Simulation summary

DFT-PBEsol gives hexagonal Ni7Si4 (P-6m2, hexagonal) (+0.5% biaxial strain parallel to (0001)) an average volume per atom of 11.2 Å³ per atom.